Compound	Case	Functional	Remark	Absolute IR intensity A per cell (E-field perpendicular to the surface) [km/mol]
(001) face of silicon (2×1 structure, rest of the surface covered with H)	band of the Ge-B stretch of BH2 bonded to Ge and Si (mixed with the bend of SiH bonded to B and two Si; one mode per cell) at the reacting site after the step BH3(g) → BH2* + H* (at the two atoms of one dimer (bare Si and bare Ge)), 2.4 nm² surface cell	rev-vdW-DF2	not checked against measurements; the product may have lower forms	0.7
α-cristobalite SiO2(101) with 4.9 single silanols per nm²	band of the C-C stretch of CH bonded to two C (mixed with the skeletal bend at CH bonded to two C; bend of CH bonded to two C; the 4th highest in wavenumber of 4 such; one mode per cell) at the reacting site after the step O-H* + SiPh(OMe)3 → O-SiPh(OMe)2* + MeOH, 1.6 nm² cell	rev-vdW-DF2	not checked against measurements; the product may have lower forms	0.2